Calculated properties

## chlorine substituting for oxygen in amorphous Ga₂O₃, at the oxygen site whose three bonds to gallium measured 1.90, 1.90 and 1.98 Å before defect formation
HISS results
remark: a learned potential made the glass; not checked against measurements; one site in one model
O-vacancy filling reaction energy vs. ½Cl₂ (q_empty = 0, q_filled = +1, E_F at CBM, favorable below zero): -0.64 eV

## Cl on O's site in amorphous In-Ga-Zn oxide (In:Ga:Zn = 4:1:1), at an O site originally bonded to Ga at 2.00 Å, Zn at 2.07 Å, In at 2.27 Å, In at 2.30 Å
HSE06 hybrid DFT results
remark: a learned potential made the glass; not checked against measurements; one site in one model
O-vacancy filling reaction energy vs. ½Cl₂ (q_empty = +2, q_filled = +1, E_F at CBM, favorable below zero): -1.11 eV